PBEsol ΔSCF on r2SCAN+rVV10 geometries predicts that a C atom (in C6H18N3Ti; bonded to 3 H and N; one of 6 alike) of the adsorbed product of the step Ti(NMe2)4 → Ti(NMe2)3* + NMe2* on uncovered (111) face of iridium (coverage 0.98 × 10¹⁴ cm⁻²) (remark: not checked against measurements; the product may have lower forms) has a core-level C 1s binding-energy shift (relative to C bonded to 3 H and N in gaseous Ti(NMe2)4, a mean over 8 such atoms, after adding the adsorbate-free surface's work function) of 0.07 eV.

r2SCAN ΔSCF on r2SCAN+rVV10 geometries predicts that a C atom (in C3H9Si; bonded to 3 H and Si; one of 3 alike) of reacted SiMe3Cl (split into C3H9Si (on O) and Cl (on La)) on clean h-La2O3(0001) surface (coverage 0.83 × 10¹⁴ cm⁻²) (remark: not checked against measurements; other products may be lower; a little less sure, as it converged slowly) has a C 1s core-level shift with respect to C bound to 3 H and Si in gaseous trimethylchlorosilane of -1.17 eV and a final-state effect in the C 1s core-level binding energy shift with respect to C coordinated to 3 H and Si in gas-phase TMCS of -1.11 eV.

HSE06 ΔSCF on r2SCAN+rVV10 geometries predicts that a C atom (in a molecule with no bond to the surface; bonded to 3 H and C; one of 3 alike) of intact adsorbed tBuCOOH on α-cristobalite SiO2(101) with 2.4 OSiMe3 and 2.4 OH per nm² (coverage 0.61 per nm²) (remark: not checked against measurements; one of several forms of this termination; at best metastable, as a reacted form is lower) has a core-level C 1s binding-energy shift (relative to C bonded to 3 H and C in gaseous tBuCOOH, a mean over 3 such atoms) of -0.75 eV.

RPBE ΔSCF on r2SCAN+rVV10 geometries gives a C atom (bonded to H and 2 C, and to Si of the surface) of intact adsorbed RuCp2 on pristine (010) facet of Pnma NiSi (smallest lattice constant b) (coverage 0.89 × 10¹⁴ cm⁻²) (remark: not checked against measurements; the thin slab distorts; the surface is metastable, as it has a lower form; partly dissociated, with a bond stretched by over 18%) a work-function-corrected C 1s BE shift (adsorbate-free surface Φ added) relative to C bonded to H, 2 C and Ru in gas-phase Ru(C5H5)2 of -1.15 eV.